[r²SCAN] NiAu2Sn4(001) surface (C2/m, No. 12), film thickness 17.3 Å: surface formation energy = 0.9 J m⁻²
[GGA-PBEsol] AgSAsO (P2_1, No. 4), V_Ag^0 center (site 2 of 2), 32 atoms per supercell, pure elements as reference: formation energy = 0.7 eV
[HSE] two-layer pseudowollastonite (CaSiO3) (C2/c), B substituting for Si (site 1 of 2), 1 in 6: theoretical largest gap near EF = 3.854 eV, theoretical HOMO-LUMO energy gap ΔEHL = 2.620 eV, net spin magnetisation per cell = 1 μB, max. atomic spin moment ms = 0.372 μB
[r²SCAN] Cs2InCl5 (I4mm, No. 107), V_Cl^0 center (1-fold site), 32-atom supercell: net spin magnetisation per cell = 0.999 μB, max. atomic spin moment ms = 0.331 μB